NaCoNi2O6 (C2/m) was studied in SevenNet-l3i5 (machine-learned potential), where its atomic volume equals 11.6 Å3/atom.
the tetragonal InZnAgTi (110) surface (P4mm) (thickness t = 8.4 Å) was studied in HSEsol, where its calculated band gap equals 0.00 eV.
the tetragonal Ga4Ba (100) surface (I4/mmm) (thickness t = 13.6 Å) was studied in r2SCAN, where its nearest-neighbor distance averaged over all atoms equals 2.799 Å, its z_max − z_min of the slab's atomic positions equals 11.61 Å and its shortest interatomic distance equals 2.613 Å.
Within HSE06, a neutral S vacancy (5-fold site) in Sr4GeS5 (I4) (40-atom cell, from the pure elements) is found to have a formation enthalpy of 3.73 eV.
Within HSE06, a Si(P) center in trigonal GaInPSb (P3m1) (site fraction 1/9) is found to have a calculated largest spacing between adjacent energy levels near the Fermi level of 0.644 eV and a calculated gap between the highest occupied and lowest unoccupied levels of 0.000 eV.
orthorhombic Pd2Ni3Fe3 (Cmmm) was studied in EAM (force field), where its aggregate shear-wave velocity VS equals 2.279 km/s and its Debye temperature from elastic constants equals 330.1 K.
Within HSE06, the tetragonal ordered CsCl0.75Br0.25 (100) surface (I4/mmm) (thickness t = 10.5 Å) is found to have an E_vac − E_CBM of 0.94 eV.
the orthorhombic MoW2 (001) surface (Cmcm) (thickness t = 8.9 Å) was studied in PET-OMat-S (machine-learned potential), where its specific surface energy equals 3.06 J m⁻².
triclinic TlHgF6 (P-1) was studied in rev-vdW-DF2, where its length of lattice vector a equals 5.032 Å, its unit-cell parameter b equals 5.337 Å, its c lattice constant equals 5.939 Å, its density ρ equals 6.823 g/cc, its nearest-neighbor distance averaged over all atoms equals 2.086 Å and its average layer-to-layer distance equals 3.975 Å.
Within PBEsol, a neutral V(Al) center in tetragonal AlCu2Ta (P4mm) (periodic cell with 32 atoms) is found to have an electronic density of states near the Fermi level (within about 0.4 eV) of 0.486 states/eV per atom.
Within HSE06+D3(BJ), a sheet of InSb3S6 (P21/m) (1 layer) is found to have an E_vac − E_VBM of 6.15 eV.
the monoclinic PtCaSi (010) surface (P21/c) (thickness t = 5.7 Å) was studied in MS1, where its WF equals 3.48 eV.
A P(Cu) center in T′-lanthanum cuprate (site fraction 1/5) was studied in r2SCAN, where its electronic density of states near the Fermi level (within about 0.4 eV) equals 0.113 states/eV per atom.
Cr substituting for V in AlB2-type VB2 (P6/mmm) (1 in 8) was studied in PBEsol, where its substitutional energy equals 1.25 eV.
Within HSE06, the (110) surface of MgPb4Se5 (C2/m) (12.0 Å film) is found to have an E_vac − E_CBM of 3.27 eV.
Within BEEF-vdW, a Re(Cu) center in stannite copper zinc germanium selenide (I-42m) (site fraction 1/8) (remark: doubtful) is found to have a total spin moment per cell of 0.349 Bohr magnetons and a largest single-site spin moment (m_max) of 0.107 Bohr magnetons.